With r2SCAN+rVV10, we obtain for C$_{10}$H$_{26}$O$_{6}$P$_{2}$Sn [P-1, No. 2] an electron density of states mass of 4.2 m_e, an effective density of conduction states at 300 K of 2.1e+20 per cm³, a distance to the next conduction band of 0.07 eV, a hole mass of 4.8 m_e, a hole density of states mass of 5.7 m_e and an effective density of valence states at 300 K of 3.4e+20 per cm³.
With r2SCAN+rVV10, we obtain for MgRb$_{3}$Cl$_{5}$ [I4/mcm, No. 140] an electron density of states mass of 0.41 m_e, an effective density of conduction states at 300 K of 6.7e+18 per cm³, a distance to the next conduction band of 1.76 eV, a hole mass of 6.2 m_e, a hole density of states mass of 8.1 m_e and an effective density of valence states at 300 K of 5.8e+20 per cm³.
Calculations on Na2Mg(PO4)F [Pbcn] with r2SCAN yield an electron density of states mass of 0.52 m_e, an effective density of conduction states at 300 K of 9.4e+18 per cm³, a distance to the next conduction band of 0.68 eV, a hole mass of 21 m_e, a hole density of states mass of 15 m_e and an effective density of valence states at 300 K of 1.4e+21 per cm³.
Calculations on Hf$_{2}$LiNa$_{3}$Se$_{6}$ [C2/m, No. 12] with r2SCAN yield an electron density of states mass of 0.81 m_e, an effective density of conduction states at 300 K of 1.8e+19 per cm³, a distance to the next conduction band of 0.26 eV, a hole mass of 0.70 m_e, a hole density of states mass of 1.4 m_e and an effective density of valence states at 300 K of 3.9e+19 per cm³.
With r2SCAN, we obtain for VAgTeO$_{6}$ [P-31c, No. 163] an electron density of states mass of 1.3 m_e, an effective density of conduction states at 300 K of 3.8e+19 per cm³, a distance to the next conduction band of 0.00 eV, a hole mass of 1.5 m_e, a hole density of states mass of 3.1 m_e and an effective density of valence states at 300 K of 1.4e+20 per cm³.
Calculations on Rb2Li2HfSe4 [C2/m] with r2SCAN+rVV10 yield an electron density of states mass of 1.7 m_e, an effective density of conduction states at 300 K of 5.8e+19 per cm³, a distance to the next conduction band of 1.37 eV, a hole mass of 0.73 m_e, a hole density of states mass of 1.8 m_e and an effective density of valence states at 300 K of 6.1e+19 per cm³.
With r2SCAN+rVV10, we obtain for C17H14O3S2 [P-1] an electron density of states mass of 6.0 m_e, an effective density of conduction states at 300 K of 3.7e+20 per cm³, a distance to the next conduction band of 0.00 eV, a hole mass of 22 m_e, a hole density of states mass of 12 m_e and an effective density of valence states at 300 K of 1.1e+21 per cm³.
With r2SCAN, we obtain for Pm$_{2}$O$_{5}$C [Cmcm, No. 63] an electron density of states mass of 1.8 m_e, an effective density of conduction states at 300 K of 5.8e+19 per cm³, a distance to the next conduction band of 0.00 eV, a hole mass of 1.8 m_e, a hole density of states mass of 3.1 m_e and an effective density of valence states at 300 K of 1.4e+20 per cm³.
With r2SCAN, we obtain for SrPbU2O8 [R-3m] an electron density of states mass of 14 m_e, an effective density of conduction states at 300 K of 1.3e+21 per cm³, a distance to the next conduction band of 0.00 eV, a hole mass of 1.8 m_e, a hole density of states mass of 4.0 m_e and an effective density of valence states at 300 K of 2e+20 per cm³.
With r2SCAN+U, we obtain for Ag$_{2}$Co$_{3}$P$_{4}$O$_{14}$ [P-1, No. 2] an electron density of states mass of 0.96 m_e, an effective density of conduction states at 300 K of 2.4e+19 per cm³, a distance to the next conduction band of its spin of 0.73 eV, a hole mass of 8.7 m_e, a hole density of states mass of 5.9 m_e and an effective density of valence states at 300 K of 3.6e+20 per cm³.
Calculations on Zn$_{2}$CdNa$_{2}$O$_{4}$ [C2/m, No. 12] with r2SCAN yield an electron density of states mass of 0.33 m_e, an effective density of conduction states at 300 K of 4.8e+18 per cm³, a distance to the next conduction band of 3.56 eV, a hole mass of 2.2 m_e, a hole density of states mass of 5.0 m_e and an effective density of valence states at 300 K of 2.8e+20 per cm³.
Calculations on TiCrLi$_{2}$O$_{4}$ [Pnma, No. 62] with r2SCAN+U yield an electron density of states mass of 1.2 m_e, an effective density of conduction states at 300 K of 3.5e+19 per cm³, a distance to the next conduction band of its spin of 0.04 eV, a distance to the conduction bottom of the other spin of 0.55 eV, a hole mass of 4.7 m_e and a hole density of states mass of 4.6 m_e.
With r2SCAN, we obtain for Na2MgCdCl6 [R3] an electron density of states mass of 0.52 m_e, an effective density of conduction states at 300 K of 9.5e+18 per cm³, a distance to the next conduction band of 2.82 eV, a hole mass of 4.7 m_e, a hole density of states mass of 10 m_e and an effective density of valence states at 300 K of 8.5e+20 per cm³.
Calculations on β-V$_{2}$Cu$_{3}$O$_{8}$ with r2SCAN yield an electron density of states mass of 14 m_e, an effective density of conduction states at 300 K of 1.3e+21 per cm³, a distance to the next conduction band of its spin of 0.04 eV, a hole mass of 2.6 m_e, a hole density of states mass of 4.0 m_e and an effective density of valence states at 300 K of 2e+20 per cm³.
Calculations on PrK$_{2}$Cl$_{5}$ [Pnma, No. 62] with r2SCAN+rVV10 yield an electron density of states mass of 4.8 m_e, an effective density of conduction states at 300 K of 2.6e+20 per cm³, a distance to the next conduction band of 0.00 eV, a hole mass of 4.5 m_e, a hole density of states mass of 8.3 m_e and an effective density of valence states at 300 K of 6e+20 per cm³.
Calculations on Cs3HgF6 [P21/c] with r2SCAN yield an electron density of states mass of 26 m_e, an effective density of conduction states at 300 K of 3.2e+21 per cm³, a distance to the next conduction band of its spin of 0.00 eV, a hole mass of 9.9 m_e, a hole density of states mass of 10 m_e and an effective density of valence states at 300 K of 8.3e+20 per cm³.
With r2SCAN, we obtain for PbLiPO$_{4}$ [Pna2$_{1}$, No. 33] an electron density of states mass of 1.8 m_e, an effective density of conduction states at 300 K of 6.2e+19 per cm³, a distance to the next conduction band of 0.00 eV, a hole mass of 5.1 m_e, a hole density of states mass of 6.1 m_e and an effective density of valence states at 300 K of 3.8e+20 per cm³.
Calculations on HgCsBr [Fmmm, No. 69] with r2SCAN+rVV10 yield an electron density of states mass of 0.72 m_e, an effective density of conduction states at 300 K of 1.5e+19 per cm³, a distance to the next conduction band of 0.21 eV, a hole mass of 0.41 m_e, a hole density of states mass of 0.74 m_e and an effective density of valence states at 300 K of 1.6e+19 per cm³.
With r2SCAN+U, we obtain for LiCaUF8 [I-4] an electron density of states mass of 25 m_e, an effective density of conduction states at 300 K of 3.2e+21 per cm³, a distance to the next conduction band of its spin of 0.05 eV, a distance to the conduction bottom of the other spin of 0.67 eV, a hole density of states mass of 25 m_e and an effective density of valence states at 300 K of 3e+21 per cm³.
With r2SCAN, we obtain for Dy$_{2}$(SO$_{3}$)$_{2}$(SO$_{4}$)·2H$_{2}$O [C2/c, No. 15] an electron density of states mass of 5.3 m_e, an effective density of conduction states at 300 K of 3.1e+20 per cm³, a distance to the next conduction band of 0.00 eV, a hole mass of 6.3 m_e, a hole density of states mass of 6.5 m_e and an effective density of valence states at 300 K of 4.1e+20 per cm³.
Calculations on TaAg$_{3}$S$_{4}$ [P-43m, No. 215] with r2SCAN+rVV10 yield an electron density of states mass of 0.57 m_e, an effective density of conduction states at 300 K of 1.1e+19 per cm³, a distance to the next conduction band of 0.49 eV, a hole mass of 0.83 m_e, a hole density of states mass of 2.2 m_e and an effective density of valence states at 300 K of 8.1e+19 per cm³.
Calculations on SrCdOSe [P63mc] with r2SCAN yield an electron density of states mass of 0.22 m_e, an effective density of conduction states at 300 K of 2.7e+18 per cm³, a distance to the next conduction band of 0.98 eV, a hole mass of 0.98 m_e, a hole density of states mass of 1.8 m_e and an effective density of valence states at 300 K of 5.9e+19 per cm³.
With r2SCAN+rVV10, we obtain for GaSrCsS$_{3}$ [Cmcm, No. 63] an electron density of states mass of 0.52 m_e, an effective density of conduction states at 300 K of 9.4e+18 per cm³, a distance to the next conduction band of 0.35 eV, a hole mass of 1.4 m_e, a hole density of states mass of 3.1 m_e and an effective density of valence states at 300 K of 1.4e+20 per cm³.
With r2SCAN, we obtain for Y$_{3}$BS$_{6}$ [Cmc2$_{1}$, No. 36] an electron density of states mass of 1.7 m_e, an effective density of conduction states at 300 K of 5.5e+19 per cm³, a distance to the next conduction band of 0.52 eV, a hole mass of 1.7 m_e, a hole density of states mass of 3.8 m_e and an effective density of valence states at 300 K of 1.9e+20 per cm³.